First-principles data

Al$_2$Rh$_2$Fe$_2$TiHf [P$\bar{4}$m2, #115]
functional: r²SCAN
energy of formation: -0.7 eV/atom

Ga$_3$FeLa$_3$Ge$_2$ [P$\bar{6}$2m, #189]
functional: r²SCAN
energy of formation: -0.6 eV/atom

Li4Ho3TmS8 [R-3m]
functional: r²SCAN
energy of formation: -2.1 eV/atom

NpSr$_2$K$_3$S$_6$ [C2/m, #12]
functional: r2SCAN+rVV10
energy of formation: -1.9 eV/atom

ZrW3Fe8 [P3m1]
functional: r²SCAN
energy of formation: 0.1 eV/atom

Bi$_4$Ba$_3$Li$_4$ [Immm, #71]
functional: r2SCAN+rVV10
energy of formation: -1.0 eV/atom

Pt$_{12}$Pd$_2$B$_5$ [C2/m, #12]
functional: r²SCAN
energy of formation: -0.2 eV/atom

Ga$_3$Rh$_7$ [C2/m, #12]
functional: r²SCAN
energy of formation: -0.4 eV/atom

CaLi$_2$Si [Pmmn, #59]
functional: r²SCAN
energy of formation: -0.4 eV/atom

CuNa$_2$KF$_6$ [P2$_1$/c, #14]
functional: r²SCAN
energy of formation: -2.5 eV/atom

DyB2C2 [P4/mbm]
functional: r²SCAN
energy of formation: -0.6 eV/atom

Ca$_2$SrSi$_3$O$_9$ [P$\bar{1}$, #2]
functional: r²SCAN
energy of formation: -3.3 eV/atom